First-principles data

[DFT (r2SCAN)] tetragonal silicon phosphide (SiP) (I4mm, no. 107), on the lattice of GeP: average DOS within approximately ±0.2 eV of the Fermi level = 0.200 states/eV per atom, ⟨vF⟩ = 14.68 10⁵ m/s, directionally averaged bare plasma frequency = 7.881 eV, ωp (basal plane) = 9.412 eV, Drude ħω_p (c-axis component) = 3.026 eV, mean ρ0 × λ over crystal directions = 11.57 10⁻¹⁶ Ω m²